{"formula": "Al3AsSb2", "sg": "Cm", "xc": "PBE", "conduction-band effective mass [m0]": 0.11}